DFT results

Within LDA, Al3As2Sb in Pmn21 is found to have a formation energy per atom of -0.4 eV per atom.

Within PBEsol, PdCo2AuIn6 in Pm is found to have a formation energy per atom of -0.1 eV per atom.

Within HSE06, Sc4Ni8Pt8ZnAu3 in Fmm2 (remark: doubtful: it includes the strain energy of another functional's geometry) is found to have a formation energy per atom of -0.6 eV per atom.

Within r2SCAN+D3(BJ), a two-dimensional (2D) nanosheet of Ga6Se5S in Cm (number of layers: 1) is found to have a formation energy per atom of -0.7 eV per atom.